DFT results

We ran PBEsol+DMFT on Se_S (site 2 of 4) in VSn₂NbS₈ (No. 10) (1 in every 16 substituted) and found that its largest lasting moment of a d shell in the paramagnet is 1.794 μB and its largest instantaneous moment of a d shell is 2.302 μB.
We ran PBEsol+DMFT on xifengite (Fe₅Si₃) and found that its largest lasting moment of a d shell in the paramagnet is 1.080 μB and its largest instantaneous moment of a d shell is 1.994 μB.
We ran PBEsol+DMFT on Hf₃Fe₂In (No. 123) and found that its largest lasting moment of a d shell in the paramagnet is 0.247 μB, its largest instantaneous moment of a d shell is 1.678 μB and its mass enhancement of the quasiparticles is 1.173.
We ran PBEsol+DMFT on a neutral Cu interstitial in CuMnTe2 (P-4m2) (32-atom cell) and found that its largest lasting moment of a d shell in the paramagnet is 4.097 μB and its largest instantaneous moment of a d shell is 4.181 μB.
When W substituting for Pt in L10 NiPt (P4/mmm) (1 in 16) is calculated with PBEsol+DMFT, the largest lasting moment of a d shell in the paramagnet is 0.300 μB and the largest instantaneous moment of a d shell is 1.064 μB.
When PtPd₂Tl (No. 123) is calculated with PBEsol+DMFT, the largest lasting moment of a d shell in the paramagnet is 0.036 μB, the largest instantaneous moment of a d shell is 0.713 μB and the mass enhancement of the quasiparticles is 1.036.
We ran PBEsol+DMFT on Sc₂MnGe₂ (No. 127) (remark: not the ground state) and found that its largest lasting moment of a d shell in the paramagnet is 3.201 μB and its largest instantaneous moment of a d shell is 3.421 μB.
We ran PBEsol+DMFT on the (11-20) surface of Y2Ni2Te (P-6m2) (4.0 Å film) and found that its largest lasting moment of a d shell in the paramagnet is 0.087 μB, its largest instantaneous moment of a d shell is 0.998 μB and its mass enhancement of the quasiparticles is 1.201.
When TaRhAl₂ (No. 123) is calculated with PBEsol+DMFT, the largest lasting moment of a d shell in the paramagnet is 0.028 μB and the largest instantaneous moment of a d shell is 1.109 μB.
We ran PBEsol+DMFT on Pb_Ga in TiGa₂F₈ (No. 12) (1 in every 6 substituted) and found that its largest lasting moment of a d shell in the paramagnet is 0.981 μB and its largest instantaneous moment of a d shell is 1.289 μB.
When Ta₂MoCrN₄ (No. 187) is calculated with PBEsol+DMFT, the largest lasting moment of a d shell in the paramagnet is 0.756 μB, the largest instantaneous moment of a d shell is 2.058 μB and the mass enhancement of the quasiparticles is 1.454.
We ran PBEsol+DMFT on neutral Co_Hf in HfCo₂Ga (No. 225) (32 atoms per supercell) and found that its largest lasting moment of a d shell in the paramagnet is 1.654 μB and its largest instantaneous moment of a d shell is 1.902 μB.